* AuAg4Ga in Amm2, Al-for-Ga substitution, 1 out of 6: BEEF-vdW (remark: doubtful: it includes the strain energy of another functional's geometry) energy of substitution -0.04 eV
* MgIn2Ga2 in P4/mbm, (100) slab, film 3.6 angstroms in thickness: WC (remark: doubtful: it includes the strain energy of another functional's geometry) surface energy γ 0.76 J/m²
* Ca2RuH6 in Fm-3m, (111) slab, film 8.2 angstroms in thickness: r2SCAN meta-GGA conduction band minimum below the vacuum level 1.15 eV
* Zn26Cd in C2/m: DFT (PBEsol) average DOS within approximately ±0.4 eV of the Fermi level 0.207 states/eV per atom
* Sc4TaP4N in Immm: r2SCAN meta-GGA cell volume per atom 16.6 Å3/atom
* Rb3NaRu2O8 in P-3m1: SCAN+rVV10 largest on-site spin moment 1.074 μB
* Nb2CrMn in P4/mmm, neutral Nb vacancy defect, 32 atoms/cell: HSE12 average DOS within approximately ±0.4 eV of the Fermi level 0.498 states/eV per atom
* SrRuGe3 in I4mm, Os-for-Ru substitution, 1 out of 5: SevenNet-l3i5 (machine-learned potential) energy of substitution 0.66 eV